Calculated properties

NH2/NH-terminated β-Si3N4(0001) (6.0 NH2 nm⁻², 6.0 NH nm⁻²), band of the twist of NH2 bonded to Hf and Si (the lower in wavenumber of 2 such; one mode per cell) at the reacting site after the step N-HfCl(NH2)2* + NH3 → N-Hf(NH2)3* + HCl (earlier: HfCl4 binds at N-H and loses Cl as HCl, then NH3 replaces the grafted group's Cl with NH2, releasing HCl (twice)), computational cell 1.5 nm² in area by GGA-PBEsol (remark: such values missed their lab check in r2SCAN+rVV10; the product may have lower forms) => harmonic wavenumber 908 cm-1
N at the coincidence interface of Cu(111) with Ti(0001), most stable site, one solute atom per 0.66 nm², matched at 4:3 surface cells, rotated by 30°, Ti strained by -0.6% and -0.6% by r²SCAN (remark: an idealized interface, with no sites tried inside the Ti; a lower, rearranged form isn't counted) => shortest N-Ti distance from the solute 1.87 Å, Voronoi volume of the N solute 10.4 Å³
reaction of NH2O⁻(aq) with the low-k SiOCH model cluster Si(OSiH3)2(OH)-CH3 that cleaves the Si–C bond, associative alternative to the lowest reaction path identified, at 1 M etchant with 3 more explicit waters by LC-ωPBE-D3(BJ)/SMD//B3LYP-D4 (remark: this method missed its lab check) => Gibbs energy barrier at 25 °C (largest rise from the reactants or any minimum reached first) 160.8 kJ/mol
the aqueous cleavage of the Si-Si bond of Si(OH)F-Si on an edge of a ten-atom cage cut from silicon and capped with H, as on a (100) face (a cluster model of silicon) by F⁻ with NH4⁺, 3 further explicit waters, etchant at 1 mol/L, its parts already together, associative path by LC-ωPBE-D3(BJ)/SMD//B3LYP-D4 (remark: this method missed its lab check; the change with temperature is unreliable) => log10 of the Eyring rate per bond in s⁻¹ (80 °C, 1 mol/L of preassociated etchant) 3.8
non-crystalline In-Ga oxide of metal composition In:Ga = 3:1, 18 Ga atoms, pristine, quenched model 6 by r²SCAN (remark: such values missed their lab check; a learned potential made the glass) => mean size of the quadrupole coupling C_Q of ⁷¹Ga (over all) 15.2 MHz, mean size of the quadrupole coupling C_Q of ⁷¹Ga (over the 10 bonded to 4 O) 15.7 MHz, mean size of the quadrupole coupling C_Q of ⁷¹Ga (over the 6 bonded to 5 O) 15.1 MHz
the gas-phase ligand exchange Al(CH3)2Cl + SiH2I2 → Al(CH3)ClI + SiH2ICH3 by PW6B95-D3(BJ)//ωB97X-D3(BJ) (remark: not checked against measurements) => reaction enthalpy at 298 K -70.8 kJ/mol
bare Co(0001) surface, ordered monolayer of the sulfonic acid C10H5F17O3S (R-SO3H → RSO3* + ½ H2, R = 1H,1H,2H,2H-perfluorodecyl), packing density 3.17 molecules/nm², 1 per supercell by r²SCAN+rVV10 on rev-vdW-DF2 geometries (remark: not checked against measurements; uncertain by about 0.2 μB) => change in the ferromagnetic slab's spin moment on coating 0.4 μB per molecule
amorphous In2O3, O atom (bonded to 3 In; 3.48 Å from the defect) at an O vacancy holding two H (charge 0; as two H on metals; the missing O was bonded to 3 In; nearest metals In at 2.2 Å, In at 2.3 Å, In at 2.4 Å, In at 3.2 Å and In at 3.2 Å) by r²SCAN (remark: not checked against measurements; a learned potential made the glass; with the core hole its sign may differ) => initial-state O 1s binding-energy shift (relative to its element's mean in the defect-free film) -0.41 eV, initial-state O 1s binding-energy shift (relative to the same atom without the defect) -0.05 eV
an extra Ni atom in amorphous ZnSnO3, charge +2, Fermi level at mid-gap, mean over cells' lowest sites by r²SCAN+rVV10 on r²SCAN geometries (remark: not checked against measurements; a learned potential made the glass) => solution energy (against bulk Ni) -1.53 eV, solution energy (against a free Ni atom) -6.38 eV
amorphous Ga-Zn oxide (Ga:Zn = 5:1), Ga atom (neighbours O at 1.81, 1.82, 1.82 and 1.93 Å; nearest metal Ga at 2.87 Å; 3.09 Å from the defect) at an O vacancy with one H 2.2 Å away (charge 0; as H on metal; the missing O was bonded to 2 Ga and 1 Zn; the metals nearest to the vacant site are Ga at 1.8 Å, Ga at 2.0 Å, Zn at 2.4 Å, Ga at 3.1 Å and Ga at 3.1 Å) by HSE06 on r²SCAN geometries (remark: not checked against measurements; a learned potential made the glass; this method's Ga and In couplings were 30 to 70% too small in two measured radicals; the isotropic part lacks core polarization; this form is never the stable one in HSE06) => isotropic ⁶⁹Ga hyperfine coupling -34.4 MHz, principal ⁶⁹Ga hyperfine value (smallest in size) -33.4 MHz, principal ⁶⁹Ga hyperfine value (middle in size) -34.2 MHz, principal ⁶⁹Ga hyperfine value (largest in size) -35.6 MHz
α-quartz germania, pair made of a germanium vacancy and hydrogen in an interstitial position (V_Ge–H_i), charge -3, C1 symmetry, local vibrational mode: the highest of 3, mainly a stretch of O-H by r²SCAN (remark: rough, as the stretch pulls hard on its neighbours) => harmonic wavenumber 2237 cm-1, harmonic wavenumber (72-site cell, one k-point) 2212 cm-1, harmonic wavenumber (D in place of the defect's H) 1658 cm-1, harmonic wavenumber (¹⁸O in place of ¹⁶O at an O 1.05 Å from the defect's H) 2226 cm-1
Ge(111) with a monolayer of H (one on each outermost Ge atom), etch step (*Ge)Si(OH)3 + HCl(g) → *GeH + SiCl(OH)3(g) (HCl breaking the last Si-Ge back bond), simulation box with 1.25 nm² in-plane area by transition-state theory on HSE06-D3(BJ)//r²SCAN+rVV10 (remark: r2SCAN+rVV10 missed its lab check on barriers) => log10 of the rate of crossing the barrier in s⁻¹ (from the gas at 1 Torr, per free site, 25 °C) -13.4, log10 of the rate of crossing the barrier in s⁻¹ (from the gas at 1 Torr, per free site, 250 °C) -7.0, log10 of the rate of crossing the barrier in s⁻¹ (from the gas at 1 Torr, per free site, 600 °C) -3.5, log10 of the rate constant of crossing the barrier in s⁻¹ (from the adsorbed state, 25 °C) -9.0, log10 of the rate constant of crossing the barrier in s⁻¹ (from the adsorbed state, 250 °C) -0.1, log10 of the rate constant of crossing the barrier in s⁻¹ (from the adsorbed state, 600 °C) 4.6